DFT results

Crystal & Symmetry & Case & Functional & Remark & γ$_{surf}$ [J m-2] & experimental value \\
\hline
Cu$_3$In$_2$AlO$_6$(100) surface & #12 & 21.4 Å thick film & DFT-PBE & - & 1.59 & - \\
TaNbAsP(100) surface & #44 & 5.0 Å thick film & PET-MAD-S 1.6 (machine-learned potential) & - & 2.56 & - \\
TaNbO5 & Cm & (010) surface, 3.9 Å film & PET-OMat-S (machine-learned potential) & - & 0.53 & - \\
rhombohedral bismuth(10$\bar{1}$1) surface & - & 11.1 Å thick film & DFT-PBEsol & - & 0.34 & Bi (phase not stated): mean surface energy 0.55 J/m² (523 K, approximate value) \\
MnSe & P63/mmc & (10-10) surface, 9.8 Å film & DFT (LDA) & not the ground state; doubtful: it includes the strain energy of another functional's geometry & 0.83 & - \\
Al$_3$P$_2$As(010) surface & #44 & 11.8 Å thick film & DFT-r2SCAN & doubtful: it includes the strain energy of another functional's geometry & 1.03 & - \\
TaWMo(010) surface & #42 & 9.1 Å thick film & DFT-PBE & doubtful: it includes the strain energy of another functional's geometry & 2.82 & - \\
C54 titanium disilicide(100) surface & #70 & 7.2 Å thick film & DFT-r2SCAN & doubtful: it includes the strain energy of another functional's geometry & 2.14 & - \\
K$_3$P (potassium phosphide) & #194 & (0001) surface plane, 10.1 Å thick film & DFT-PBE & - & 0.21 & - \\
LaPt2GeSi & P4/nmm & (100) surface, 8.7 Å film & DFT-PBEsol & doubtful: it includes the strain energy of another functional's geometry & 1.33 & - \\
HfTiO$_4$ (hafnium titanate) & #113 & (100) surface plane, 9.4 Å thick film & AM05 & doubtful: it includes the strain energy of another functional's geometry & 0.97 & - \\
LiInO$_2$ (lithium indium oxide) & #166 & (11$\bar{2}$0) surface plane, 9.5 Å thick film & DFT-PBEsol & - & 1.44 & - \\
WMo2C3 & P-6m2 & (11-20) surface, 5.8 Å film & DFT-PBE & doubtful: it includes the strain energy of another functional's geometry & 3.60 & - \\
LaPtGe(110) surface & #109 & 7.6 Å thick film & DFT-PBEsol & doubtful: it includes the strain energy of another functional's geometry & 1.14 & - \\
NbVP$_2$(010) surface & #44 & 6.6 Å thick film & PET-MAD-S 1.6 (machine-learned potential) & - & 2.39 & - \\
monoclinic zirconia(010) surface & - & 7.9 Å thick film & revPBE & doubtful: it includes the strain energy of another functional's geometry & 2.23 & ZrO2 (monoclinic, P21/c): mean surface energy 1.9 J/m² (surface enthalpy, derived from calorimetric data) \\